Calculated properties

rorisite (CaFCl), pressurized to 4 GPa | PET-OMAD-S+D3(BJ) (machine-learned potential) | lattice thermal conductivity (κxx + κyy + κzz)/3 at 300 K: 6.837 W/mK | lattice thermal conductivity κ⊥ (normal to c) at 300 K: 7.725 W/mK | c-axis component of the lattice thermal conductivity tensor at 300 K: 5.059 W/mK | average lattice thermal conductivity of the isotopically pure crystal at 300 K: 7.014 W/mK
ordered Ge0.25Si0.75 (space group P-4m2) | GW (G0W0@PBE) | calculated direct gap Eg,dir: 1.144 eV
RuCuNb2 (space group P4/mmm) | PBEsol | θD from the mean sound velocity: 321.5 K
WNb (space group Pm-3m), on the lattice of WMo | PET-OMAD-S (machine-learned potential) (remark: without LO-TO splitting) | highest optical phonon frequency at Γ: 261 cm⁻¹